DFT results

rVV10 predicts that trigonal CaH2S2 (P-3m1, #164) has a single-crystal elastic constant C33 of 26.50 GPa, a single-crystal elastic constant C44 of 10.85 GPa and a polycrystalline Poisson's ratio ν (Hill average) of 0.291.

hybrid DFT (HSE06) gives tetragonal Sn3CGe2 (P-4m2, #115) (ε_[001] = -0.75%, uniaxial) an electronic density of states near the Fermi level (within about 0.4 eV) of 0.072 states/eV per atom.